[HSE06 ΔSCF on r2SCAN+rVV10 geometries] (-111)-oriented monoclinic HfO2 after surface hydroxylation (2.3 × 10¹⁴ terminal and 2.3 × 10¹⁴ bridging OH groups/cm²), Cl atom (in C10H10ClHf; bonded to Hf, and to Hf of the surface) of the adsorbed product of the step O-H* + HfCp2Cl2 → O-Hf(C5H5)2Cl* + HCl, adsorbed at a surface density of 0.76 × 10¹⁴ per cm² (remark: not checked against measurements; the product may have lower forms): core-level Cl 2p3/2 binding-energy shift (relative to Cl bonded to Hf in gaseous HfCp2Cl2) = -0.04 eV
[PBEsol ΔSCF on r2SCAN+rVV10 geometries] OH-terminated amorphous Al2O3 (7.2 OH nm⁻²), Cl atom (bonded to Hf; accepting 3 H bonds from O) of intact adsorbed HfCp2Cl2, adsorbed at a surface density of 0.90 × 10¹⁴ per cm² (remark: not checked against measurements; one small patch, and a learned potential made the glass; the surface is metastable, as it has a lower form): core-level Cl 2p3/2 binding-energy shift (relative to Cl bonded to Hf in gaseous HfCp2Cl2) = -0.80 eV